{"formula": "gas-phase dissociation SiMe2(OH)2 → SiMe(OH)2 + CH3", "xc": "r2SCAN-D4//ωB97X-D3(BJ)", "remark": "not checked against measurements", "bond dissociation energy at 0 K [eV]": 3.72}
{"formula": "cleavage of the Fe(CO)2–Cl bond in gas-phase FeCl(CO)2", "xc": "PBE0-D3(BJ)//ωB97X-D3(BJ)", "remark": "not checked against measurements; the double hybrid and the other functionals disagree; a ground state's spin is unsure", "bond dissociation energy at 0 K [eV]": 4.23}
{"formula": "cleavage of the As(OH)–H bond in gas-phase AsH(OH)", "xc": "CCSD(T)//ωB97X-D3(BJ)", "remark": "not checked against measurements", "bond dissociation energy at 0 K [eV]": 2.80}
{"formula": "the gas-phase dissociation MeCpH → C5H5 (SMILES [C]1=CC=CC1) + CH3", "case": "parent molecule: 1-methylcyclopentadiene", "xc": "CCSD(T)//ωB97X-D3(BJ)", "remark": "not checked against measurements", "bond dissociation energy at 0 K [eV]": 4.57}
{"formula": "cleavage of the PI2–I bond in gas-phase PI3", "xc": "ωB97M-V//ωB97X-D3(BJ)", "remark": "not checked against measurements", "bond dissociation energy at 0 K [eV]": 1.81}
{"formula": "gas-phase dissociation Hf(NMe2)2(OH)2 → Hf(NMe2)(OH)2 + NMe2", "xc": "r2SCAN-D4//ωB97X-D3(BJ)", "remark": "not checked against measurements", "bond dissociation energy at 0 K [eV]": 3.69}
{"formula": "cleavage of the Ir(O)H2–O bond in gas-phase IrO2H2", "xc": "B2GP-PLYP-D3(BJ)//ωB97X-D3(BJ)", "remark": "not checked against measurements", "bond dissociation energy at 0 K [eV]": 4.99}
{"formula": "cleavage of the Si(SH)–F bond in gas-phase SiF(SH)", "xc": "ωB97M-V//ωB97X-D3(BJ)", "remark": "not checked against measurements", "bond dissociation energy at 0 K [eV]": 6.20}
{"formula": "gas-phase dissociation Ru(CO)4(NCMe) → Ru(CO)4 + MeCN", "case": "NCMe: acetonitrile", "xc": "ωB97M-V//ωB97X-D3(BJ)", "remark": "not checked against measurements", "bond dissociation energy at 0 K [eV]": 0.83}
{"formula": "cleavage of the RuCl3–H bond in gas-phase RuHCl3", "xc": "B2GP-PLYP-D3(BJ)//ωB97X-D3(BJ)", "remark": "not checked against measurements; a ground state's spin is unsure", "bond dissociation energy at 0 K [eV]": 2.42}
{"formula": "reaction SeO(OH)(g) → SeO(g) + OH(g)", "xc": "B2GP-PLYP-D3(BJ)//ωB97X-D3(BJ)", "remark": "not checked against measurements", "bond dissociation energy at 0 K [eV]": 2.48}
{"formula": "cleavage of the Zr(NH2)3–Cl bond in gas-phase ZrCl(NH2)3", "xc": "r2SCAN-D4//ωB97X-D3(BJ)", "remark": "not checked against measurements", "bond dissociation energy at 0 K [eV]": 5.21}
{"formula": "cleavage of the O2–H bond in gas-phase HO2", "case": "parent molecule: hydroperoxyl radical", "xc": "r2SCAN-D4//ωB97X-D3(BJ)", "remark": "not checked against measurements", "bond dissociation energy at 0 K [eV]": 1.88}
{"formula": "cleavage of the Ir(CO)–I bond in gas-phase IrI(CO)", "xc": "PBE0-D3(BJ)//ωB97X-D3(BJ)", "remark": "not checked against measurements; a ground state's spin is unsure", "bond dissociation energy at 0 K [eV]": 2.44}
{"formula": "the gas-phase dissociation Si(iBu)F2 → Si(iBu)F + F", "xc": "B2GP-PLYP-D3(BJ)//ωB97X-D3(BJ)", "remark": "not checked against measurements", "bond dissociation energy at 0 K [eV]": 5.20}
{"formula": "gas-phase dissociation ZnMe(nPr) → ZnMe + nPr", "xc": "r2SCAN-D4//ωB97X-D3(BJ)", "remark": "not checked against measurements", "bond dissociation energy at 0 K [eV]": 2.68}
{"formula": "gas-phase dissociation HfCp2(OH) → HfCp2 + OH", "xc": "ωB97M-V//ωB97X-D3(BJ)", "remark": "not checked against measurements; a ground state's spin is unsure", "bond dissociation energy at 0 K [eV]": 5.57}
{"formula": "the gas-phase dissociation TeHEt → TeEt + H", "xc": "r2SCAN-D4//ωB97X-D3(BJ)", "remark": "not checked against measurements", "bond dissociation energy at 0 K [eV]": 2.67}
{"formula": "gas-phase atomization of CI to C + I", "xc": "ωB97M-V//ωB97X-D3(BJ)", "remark": "not checked against measurements", "bond dissociation energy at 0 K [eV]": 2.55}
{"formula": "the gas-phase dissociation RhF(NH2) → Rh(NH2) + F", "xc": "ωB97M-V//ωB97X-D3(BJ)", "remark": "not checked against measurements; a ground state's spin is unsure", "bond dissociation energy at 0 K [eV]": 4.18}
{"formula": "gas-phase dissociation Zr(NCO)(OMe)3 → Zr(NCO)(OMe)2 + OCH3", "xc": "ωB97M-V//ωB97X-D3(BJ)", "remark": "not checked against measurements", "bond dissociation energy at 0 K [eV]": 4.88}
{"formula": "reaction TaCl4(OH)(g) → TaCl4(g) + OH(g)", "xc": "r2SCAN-D4//ωB97X-D3(BJ)", "remark": "not checked against measurements", "bond dissociation energy at 0 K [eV]": 4.41}
{"formula": "gas-phase dissociation AlCl(SMe) → Al(SMe) + Cl", "xc": "CCSD(T)//ωB97X-D3(BJ)", "remark": "not checked against measurements", "bond dissociation energy at 0 K [eV]": 3.30}
{"formula": "reaction GeH(NH2)3(g) → GeH(NH2)2(g) + NH2(g)", "xc": "r2SCAN-D4//ωB97X-D3(BJ)", "remark": "not checked against measurements", "bond dissociation energy at 0 K [eV]": 3.42}
{"formula": "reaction Bi(NH2)3(g) → Bi(NH2)2(g) + NH2(g)", "xc": "CCSD(T)//ωB97X-D3(BJ)", "remark": "not checked against measurements", "bond dissociation energy at 0 K [eV]": 2.50}
{"formula": "the gas-phase dissociation NbF2Cl3 → NbFCl3 + F", "xc": "r2SCAN-D4//ωB97X-D3(BJ)", "remark": "not checked against measurements", "bond dissociation energy at 0 K [eV]": 5.00}
{"formula": "cleavage of the SiCl2I–F bond in gas-phase SiFCl2I", "xc": "B2GP-PLYP-D3(BJ)//ωB97X-D3(BJ)", "remark": "not checked against measurements", "bond dissociation energy at 0 K [eV]": 6.36}
{"formula": "vapor-phase Zn(NiPr2) splitting into one zinc atom and NiPr2", "xc": "PBE0-D3(BJ)//ωB97X-D3(BJ)", "remark": "not checked against measurements", "bond dissociation energy at 0 K [eV]": 0.47}
{"formula": "the gas-phase dissociation SiMe3(NCO) → SiMe3 + NCO", "xc": "ωB97M-V//ωB97X-D3(BJ)", "remark": "not checked against measurements", "bond dissociation energy at 0 K [eV]": 5.42}
{"formula": "the gas-phase dissociation HfCl(OEt) → HfCl + OEt", "xc": "PBE0-D3(BJ)//ωB97X-D3(BJ)", "remark": "not checked against measurements; the spin-orbit correction may lower a closed shell slightly too much; a structure keeps a stray imaginary mode", "bond dissociation energy at 0 K [eV]": 5.15}
{"formula": "gas-phase dissociation AcOtBu → (CH3)3COC(O)CH2 + H", "case": "parent molecule: tert-butyl acetate", "xc": "r2SCAN-D4//ωB97X-D3(BJ)", "remark": "not checked against measurements", "bond dissociation energy at 0 K [eV]": 3.95}
{"formula": "reaction InBr3(CO)(g) → InBr3(g) + CO(g)", "xc": "PBE0-D3(BJ)//ωB97X-D3(BJ)", "remark": "not checked against measurements", "bond dissociation energy at 0 K [eV]": 0.31}